{"compound": "Ca8PdZn2", "space_group": "C2/m", "method": "r2SCAN meta-GGA", "plasma energy [eV]": 2.71, "rms band velocity at the Fermi level [×10⁵ m/s]": 2.87, "ρλ [×10⁻¹⁶ Ω m²]": 21.4, "lowest plasma frequency ωp [eV]": 2.52, "ωp,max [eV]": 2.88, "product of resistivity and electron mean free path along the most favourable axis [×10⁻¹⁶ Ω m²]": 18.3}
{"compound": "rhombohedral Y2Rh3Ga", "space_group": "R-3m", "method": "r2SCAN meta-GGA", "imaginary part of the dielectric constant due to interband transitions at 3 eV": 12, "imaginary part of the dielectric constant due to interband transitions at 5 eV": 6.8}
{"compound": "triclinic Ra2Fe(HP2O7)(P2O7)", "space_group": "P1", "method": "r²SCAN+U", "E(VB) − E(VB−1) in the spin channel of the valence-band maximum [eV]": 0.03}
{"compound": "trigonal HfZr3Sn2N2", "space_group": "P3m1", "method": "r2SCAN meta-GGA", "spectral reflectance R(λ) at 450 nm [%]": 57, "spectral reflectance R(λ) at 550 nm [%]": 54, "spectral reflectance R(λ) at 633 nm [%]": 50, "spectral reflectance R(λ) at 650 nm [%]": 50}
{"compound": "tetragonal Cs2CuAuH6", "space_group": "I4/mmm", "method": "r2SCAN meta-GGA", "ΔEf [eV per atom]": -0.16}
{"compound": "tetragonal Mo2Ru5GaB2", "space_group": "P4/mbm", "method": "r2SCAN meta-GGA", "real part of the dielectric constant at a wavelength of 633 nm": 5.6, "Im(ε) at 633 nm": 32}
{"compound": "monoclinic Ca8CuIn2", "space_group": "C2/m", "method": "r2SCAN meta-GGA", "mean Bader basin volume V_Bader of Ca [Å³]": 19.4, "mean Bader basin volume V_Bader of Cu [Å³]": 64.9, "mean Bader basin volume V_Bader of In [Å³]": 67.8}
{"compound": "hexagonal KCe2N3", "space_group": "P63/mmc", "method": "HSE06 hybrid DFT", "theoretical band-gap energy [eV]": 2.47}